Computed values

compound & system & method & remark & thermochemical threshold energy at 0 K [eV] \\
\hline
F-loss channel forming MoF2Cl3⁻ in DEA to gaseous MoF3Cl3 & - & r2SCAN-D4//ωB97X-D3(BJ) & not checked against measurements & -0.14 \\
gas-phase dissociative electron attachment e⁻ + ZnPh2 → ZnPh⁻ + Ph & - & ωB97M-V//ωB97X-D3(BJ) & not checked against measurements & 2.40 \\
neutral loss of SiH3O on electron ionization of gaseous AlCl2(OSiH3) (products: AlCl2⁺ + SiH3O + 2 e⁻) & - & r2SCAN-D4//ωB97X-D3(BJ) & not checked against measurements & 13.37 \\
gas-phase ion-pair formation e⁻ + NMe2Pr → (CH3)2NCH2CH2⁺ (rearranged) + CH3⁻ + e⁻ & parent molecule: N,N-dimethylpropylamine & B2GP-PLYP-D3(BJ)//ωB97X-D3(BJ) & not checked against measurements & 8.35 \\